{"compound": "(010) Bi₃AsTe₃ surface", "space_group": "P2₁/m", "system": "film thickness 4.3 Å", "method": "HSE06", "remark": "doubtful: it includes the strain energy of another functional's geometry", "E_surf [J m⁻²]": 0.15}
{"compound": "(010) Ca₅MgS₆ surface", "space_group": "C2/m", "system": "film thickness 5.9 Å", "method": "r2SCAN", "E_surf [J m⁻²]": 1.09}
{"compound": "Sc3Rh4Cu", "space_group": "R-3m", "system": "(10-10) surface, 6.4 Å film", "method": "r2SCAN", "E_surf [J m⁻²]": 2.03}
{"compound": "(111) Y₂FeGa₆ surface", "space_group": "Fm3̄m", "system": "film thickness 19.8 Å", "method": "PET-OMat-S (machine-learned potential)", "E_surf [J m⁻²]": 0.98}
{"compound": "(110) Ag₂Al surface", "space_group": "C2/c", "system": "film thickness 8.2 Å", "method": "HSE06", "remark": "doubtful: it includes the strain energy of another functional's geometry", "E_surf [J m⁻²]": 1.07}
{"compound": "(100) Mg₅LaY₂ surface", "space_group": "I4/mmm", "system": "film thickness 5.3 Å", "method": "PBEsol", "E_surf [J m⁻²]": 0.94}
{"compound": "(101̄1) MgGeO₃ ilmenite surface", "system": "film thickness 12.3 Å", "method": "r2SCAN", "E_surf [J m⁻²]": 1.82}
{"compound": "(112̄0) HfNi₂As₂ surface", "space_group": "P3̄m1", "system": "film thickness 7.9 Å", "method": "PBEsol", "E_surf [J m⁻²]": 1.43}
{"compound": "LaZnSi", "space_group": "P-6m2", "system": "(11-20) surface, 10.4 Å film", "method": "r2SCAN+SOC", "E_surf [J m⁻²]": 1.35}
{"compound": "Ir3CuAl4", "space_group": "P4/mmm", "system": "(110) surface, 4.2 Å film", "method": "r2SCAN", "E_surf [J m⁻²]": 2.05}
{"compound": "(010) Pd₅Se surface", "space_group": "C2/m", "system": "film thickness 6.5 Å", "method": "r2SCAN+D3(BJ)", "E_surf [J m⁻²]": 1.51}
{"compound": "(100) Ta₃NbV surface", "space_group": "C2/m", "system": "film thickness 19.8 Å", "method": "PET-OMat-S (machine-learned potential)", "E_surf [J m⁻²]": 2.31}